Computed values

formula & system & theory & remark & work function [eV] \\
\hline
Mo1 S4 Sn1 & two-dimensional crystal, -1% biaxial strain in its plane & RPBE & - & 5.83 \\
Ca2FeO3Cl & sheet, +2% biaxial strain in its plane & GGA-PBEsol & - & 4.80 \\
Mo1 S4 V1 & two-dimensional crystal, +2% uniaxial strain in its plane, at right angles to a shortest lattice vector & vdW-DF & - & 6.14 \\
Ta$_2$NiSe$_5$ (tantalum nickel selenide) & two-dimensional crystal, on the lattice of Ta2NiS5 & r²SCAN & doubtful & 4.94 \\
Mo1 S4 Ta1 & two-dimensional crystal, +0.8% biaxial strain in its plane & WC & - & 6.08 \\
Hf1 Se2 Sn1 Te2 & two-dimensional crystal, on the lattice of HfTiSe2Te2 & r²SCAN & - & 5.04 \\
Se4 W1 Zr1 & two-dimensional crystal & GGA-PBE & - & 5.53 \\
NbSe$_2$ (niobium diselenide) & two-dimensional crystal, +1.5% uniaxial strain in its plane, at right angles to a shortest lattice vector, other dimensions held & GGA-PBEsol & - & 5.62 \\